Computed values

NaIrO3 (Cmcm) was studied in r²SCAN, where its magnetic moment per atom equals 0.00 μB/atom.